First-principles data

r2SCAN+rVV10 gives PrTeCl(001) [P4/nmm] (Te-terminated, with Pr beneath) (remark: 4f levels left out) a directionally averaged tensile surface stress of 2.2 N/m. r2SCAN gives Cu2CdGeSe2S2(001) [C2] (terminated by half a layer of Cd, with Se beneath) a directionally averaged tensile surface stress of 1.0 N/m. r2SCAN+rVV10 gives SrRhPdBi2(100) [P21/m] (Bi-terminated, with SrPdBi beneath) a directionally averaged tensile surface stress of 1.3 N/m. r2SCAN gives indium niobate(001) [C2/m] (O-terminated, with O and InO beneath) a directionally averaged tensile surface stress of 3.3 N/m. r2SCAN+rVV10 predicts that the (001) surface of BiSbSe3 [Pnma] (ending in Se over Sb) has a directionally averaged tensile surface stress of 0.2 N/m. r2SCAN predicts that Ti3TaAl2(0001) [P-3m1] (terminated by half a layer of Ti, with Al beneath) has a directionally averaged tensile surface stress of 0.9 N/m. r2SCAN gives Cu2Cr3TaS8(10-11) [R-3m] (terminated by half a layer of Cr, with Cu beneath) a directionally averaged tensile surface stress of -0.7 N/m. r2SCAN predicts that Ag2Pd(SO4)2(001) [P-1] (O-terminated, with AgO beneath) has a directionally averaged tensile surface stress of 0.5 N/m.